compound  space group  system  theory  remark  result
diamond cubic Si  -  substitutional Pd (Pd(Si)), overall spin moment 1 μB when the defect charge is +1, 0 μB when it is 0  r²SCAN + one-dimensional multiphonon theory with HSE06 coupling  the spin is unsure; from an extrapolated curve; such values missed their lab check badly, and real capture can be far faster  hole capture cross section by direct multiphonon emission at 300 K for the defect in charge state 0 6.7e-15 cm²
monoclinic (P21/c) Hf0.5Zr0.5O2 with In on 6.25% of the cation sites and Ta on 6.25% of the cation sites  -  stress-free, one quasi-random Hf14Zr14In2Ta2O64 cell  DFT-LDA  not checked against measurements  average high-frequency dielectric constant ε∞ 5.19
model SiOCH: methylated a-SiO2, 2.8 Si-CH3 nm⁻², 1.4 OH nm⁻²  -  reaction [C4H12NSi]* + Ru(dmbd)(CO)3 → [C4H12NSi]Ru(dmbd)(CO)2* + CO (Ru(dmbd)(CO)3 = tricarbonyl(2,3-dimethylbutadiene)ruthenium) at a full inhibitor layer of bis(dimethylamino)dimethylsilane (bound by SiMe2(NMe2)2 + H* → SiC4H12N* + C2H7N; 0.7 per nm²), lateral cell area: 1.45 nm²  optB88-vdW//r²SCAN+rVV10  not checked against measurements; one patch of a glass that a learned potential made; the slab may have a lower form  adsorbed-product state energy with respect to the isolated reactants 0.43 eV; ΔEr for non-interacting reactants going to non-interacting products 0.74 eV
SnF(OH)4(H2O)⁻ (aq)  -  octahedral, spin multiplicity 1  ωB97M-V/SMD//B3LYP-D4 with no outer waters  -  net atomic charge of tin from intrinsic atomic orbitals 1.97 e; partial charge of the coordinated fluorine atom in the intrinsic atomic orbital basis -0.71 e; IAO group charge averaged over the hydroxide ligands -0.60 e; OH2 ligand group charge from intrinsic atomic orbital analysis 0.15 e; IAO charge on the most positive H 0.432 e
interstitial H atom in the vicinity of the a-Al2O3/a-InGa3Zn2O8 interface  -  within amorphous Al2O3, 1.9 Å off interface 1, attached to 1 O in charge state q = +1, to 1 Ga in charge state q = -1  DFT (r2SCAN)  one site in one model; the H stays a proton, with its electrons on the stack's own atoms; its depth differs with its charge; the same calculation in HSE06 missed its lab check  effective correlation energy U for defect charge q = 0 -0.64 eV
wurtzite AlN  -  C interstitial defect (C(i)), spin magnetic moments of 1 and 0 μB in charge states -1 and -2, respectively, metastable in charge state -2  DFT (r2SCAN)  such values missed their lab check  PL FWHM (0 K, hole capture, initial charge -2) 0.55 eV
D022 Al3Ta  -  TiAl3 prototype, Pearson symbol tI8  hybrid DFT (HSE06)  not checked against measurements  G/A (ballistic) across (001) 0.0970 ×10¹⁵ S/m²; G/A (ballistic) across (100) 0.102 ×10¹⁵ S/m²; G/A (ballistic) across (110) 0.0998 ×10¹⁵ S/m²; G/A (ballistic) across (101) 0.105 ×10¹⁵ S/m²; G/A (ballistic) across (111) 0.102 ×10¹⁵ S/m²; direction-averaged specific Sharvin conductance 0.105 ×10¹⁵ S/m²
4H-SiC  P6_3mc, no. 186  vacancy on the C sublattice paired with F on the C site (V(C)–F(C)), 4H polytype, charge +2, spin 1/2, on the quasi-cubic site of C and the quasi-cubic site of C, about C1 symmetry, nucleus: Si with 3 C at 1.87 to 1.90 Å and 1 Si at 2.65 Å, with the most spin  hybrid DFT (HSE06)  the isotropic part lacks core polarization  isotropic ²⁹Si hyperfine parameter A_iso -248 MHz; ²⁹Si anisotropic HFCC A_aniso (A∥ = A_iso + 2A_aniso) -34.2 MHz
perovskite SrHfO3 with 1 Al for Hf and 1 interstitial H in 8 formula units  -  lowest arrangement found, stress-free, space group P1  r²SCAN+rVV10  not checked against measurements  Δr_max(O) from the ideal site 0.70 Å; average bond length dav of H 0.992 Å; shortest H–X bond (X = any bonded atom) 0.992 Å; ECoN(H) 1
an isolated pair of neutral P and Br atoms  -  lowest electronic state found, the interaction energy over the bare nuclei's repulsion  scalar-relativistic r²SCAN  not checked against measurements  ratio of the interatomic potential to the unscreened nuclear Coulomb repulsion at 1.8 Å -0.000261; ratio of the interatomic potential to the unscreened nuclear Coulomb repulsion at 2 Å -0.000738
c-In2O3  -  vacancy on the O sublattice (V(O)), charge +2, atom: O with 4 In at 2.06 to 2.43 Å, 2.8 Å from the defect  PBEsol ΔSCF on r²SCAN geometries  such values missed their lab check  binding-energy shift of the O 1s photoemission peak from its position in the defect-free material 0.80 eV
HfO2 (polar orthorhombic Pca2₁) doped with Mn on 3.12% of the cation sublattice and charge-balanced by vacancies on 1.56% of O sites  -  cell and ions relaxed to zero stress, single Hf31MnO63 SQS cell  r²SCAN+rVV10  not checked against measurements  average high-frequency dielectric constant ε∞ 4.72